First-principles data

Mg2Cd2Hg4TeSe7 [I4mm] was studied in PET-OMat-S (machine-learned potential), where its formation energy per atom equals -0.4 eV per atom.

Ba4H4Se4I3Br [Cm, #8] was studied in PBEsol+D3(BJ) (remark: doubtful: it includes the strain energy of another functional's geometry), where its formation energy per atom equals -1.4 eV per atom.

Cs2PbBr4 [C2/m] was studied in GGA-PBEsol, where its formation energy per atom equals -1.6 eV per atom.

Within rev-vdW-DF2, AlBiS2 [R-3m, #166] (remark: doubtful: it includes the strain energy of another functional's geometry) is found to have a formation energy per atom of -0.9 eV per atom.

Ga5P3Sb2 [Imm2, #44] was studied in r²SCAN-L (remark: doubtful: it includes the strain energy of another functional's geometry), where its formation energy per atom equals -0.3 eV per atom.

Y5GeTe4 [I4/m, #87] was studied in GGA-PBEsol, where its formation energy per atom equals -1.4 eV per atom.

La2PdCuGe2 [P-6m2, #187] was studied in r²SCAN+SOC, where its formation energy per atom equals -0.9 eV per atom.

ScRh2Si [I4/mmm] was studied in optB88-vdW (remark: doubtful: it includes the strain energy of another functional's geometry), where its formation energy per atom equals -0.9 eV per atom.

Pb5GeSe6 [P-62m, #189] was studied in HSE, where its formation energy per atom equals -0.4 eV per atom.

Cr23C6-type Co23B6 was studied in mBEEF (remark: doubtful: it includes the strain energy of another functional's geometry), where its formation energy per atom equals -0.1 eV per atom.

Within PET-MAD-S 1.6 (machine-learned potential), TaTiNb16 [C2/m, #12] is found to have a formation energy per atom of 0.0 eV per atom.

Hf6AlN [R-3, #148] was studied in r²SCAN, where its formation energy per atom equals -0.6 eV per atom.

Within r²SCAN+D4, Sb4P2TeS3 [Cm] (remark: doubtful: it includes the strain energy of another functional's geometry) is found to have a formation energy per atom of -0.2 eV per atom.

Hf2TiRu6Fe3C3 [C2/m, #12] was studied in PET-OMat-S (machine-learned potential), where its formation energy per atom equals -0.3 eV per atom.

Mg4La4BiSb3O2 [Amm2, #38] was studied in MACE-MPA-0 (machine-learned potential), where its formation energy per atom equals -1.4 eV per atom.

Within GGA-PBEsol, Ba4MnNi3As4N2 [P1] is found to have a formation energy per atom of -0.8 eV per atom.